Simulation summary

Task: estimate the r2SCAN+rVV10 on rev-vdW-DF2 geometries result for an ordered monolayer of the aminosilane C15H35NSi (O-H* + R-SiMe2(NMe2) → O-SiMe2R* + HNMe2, R = undecyl) on (0001)-oriented alpha-quartz SiO2 substrate with 9.7 geminal surface hydroxyls per nm² (molecular coverage 1.95 nm⁻², 2 per periodic cell) (remark: not checked against measurements).
Answer: energy change per molecule on reaction of the gas with the uncoated surface (negative if energy is released) -1.28 eV

Task: estimate the HSE06 on r2SCAN geometries result for an O atom (neighbours Zn at 1.92 Å (which has 4 O), In at 2.07 Å (5 O), In at 2.13 Å (4 O); 2.62 Å from the defect) at an O vacancy holding two H (charge +1; as one H on metal and a hydroxyl; the missing O was bonded to 1 In, 1 Ga and 1 Zn; nearest metals Ga at 1.7 Å, Zn at 2.0 Å, Zn at 2.9 Å, In at 3.0 Å and In at 3.6 Å) in amorphous InGaZnO4 with a low mass density of 5.24 g cm⁻³ (remark: a learned potential made the glass).
Answer: Ns↑ − Ns↓ in the atom's PAW sphere 0.013 electrons and p-orbital spin population in the atom's PAW sphere 0.061 electrons